Simulation summary

Au4 Bi3 Ga3 [P3m1, no. 156] / AM05 / volume 23 Å³ per atom
Al3 Mn1 [P42/mnm, no. 136], under biaxial strain of +1.6% in the (001) plane / PBEsol+SOC / density of states within about 0.4 eV of the Fermi level 0.386 states/eV per atom / largest spin moment on one atom 0.979 μB / largest orbital moment on one atom, in size 0.015 μB
Se1 Sn1 Te1 Zn1 [P21/m, no. 11] / r²SCAN+rVV10 (remark: doubtful: it includes the strain energy of another functional's geometry) / formation energy -0.4 eV per atom
C6H4BClF3PO2 [C2/c, no. 15] / rVV10 / bulk modulus 8 GPa
C4 Si1 V2 Zr1 [P3m1, no. 156] / MS2 / density of states within about 0.2 eV of the Fermi level 0.594 states/eV per atom
Cu1 S1 Te1 Y1 [P21/c, no. 14], shear strain of +2.25% between the [010] and [100] directions / r²SCAN-L / calculated smallest direct gap 0.710 eV
Ag3 Mn1 Se4 [I-42m, no. 121], AFM, alternating (101) planes / r2SCAN / net magnetic moment 0.0 μB per atom
Au4 Ca1 Sb2 [R-3m, no. 166] / r2SCAN / volume 23 Å³ per atom